Compound & Space group & Case & Method & Result \\
\hline
monoclinic HfO2 & P21/c & Ba on Hf's site next to La on Hf's site & DFT-r2SCAN & complex binding energy (Ba$_\text{Hf}^{-2}$ + La$_\text{Hf}^{-1}$ → (Ba$_\text{Hf}$-La$_\text{Hf}$)$^{-3}$, energy cost of separating the pair) -0.08 eV \\
monoclinic O$_2$Zr & - & Cl-Sc pair (Cl$_\text{O}$–Sc$_\text{Zr}$) & DFT-r2SCAN & complex binding energy (Cl$_\text{O}^{+1}$ + Sc$_\text{Zr}^{-1}$ → (Cl$_\text{O}$-Sc$_\text{Zr}$)$^{0}$, energy cost of separating the pair) 0.68 eV; complex binding energy (Cl$_\text{O}^{0}$ + Sc$_\text{Zr}^{-1}$ → (Cl$_\text{O}$-Sc$_\text{Zr}$)$^{-1}$, energy cost of separating the pair) 0.54 eV \\